Simulation summary

formula	space group	functional	result
Co4Hf4Ge7	I4/mmm, #139	r²SCAN	elastic modulus c11 335 GPa; elastic modulus c12 111 GPa; elastic modulus c13 85.0 GPa; elastic modulus c33 331 GPa; elastic modulus c44 85.7 GPa; elastic modulus c66 117 GPa
AuBa2P3	P21/c, #14	r2SCAN+rVV10	elastic modulus c46 -4.6 GPa